First-principles data

CH3 adsorbed on Si0.5Ge0.5(100)-(2×1), with one H on each dimer atom, coverage 0.82 per nm², reacted: CH4 (with H from the surface, unbound) by ωB97M-V//r²SCAN+rVV10 (remark: not checked against measurements; one random arrangement of the alloy; other products may be lower) => reactive adsorption energy from the gas (negative if exothermic) -1.70 eV
gaseous TaH4, name: tantalum tetrahydride by ωB97M-V//ωB97X-D3(BJ) (remark: not checked against measurements) => vertical ionization energy 7.94 eV, adiabatic ionization energy 7.90 eV, vertical electron affinity 1.14 eV, adiabatic electron affinity 1.28 eV, anion vertical detachment energy 1.43 eV
2H-WS2 (space group P63/mmc), Sn on W's site, in the growth that favours it most, with chemical potentials relative to the elements of -0.52 eV for Sn and -1.7 eV for W by r²SCAN+rVV10 with HSE06 band edges (remark: the defect may not keep this charge in a larger cell; not checked against measurements) => formation energy with Fermi level at valence band top (charge +2) 4.89 eV
Ca-Zr co-doped wurtzite AlN with 16.7% Ca and 16.7% Zr on the cation sites, cell and ions relaxed to zero stress, single Al32Ca8Zr8N48 SQS cell by r²SCAN+rVV10 (remark: this method missed its lab check) => optical permittivity perpendicular to c 5.11, optical permittivity along c 5.26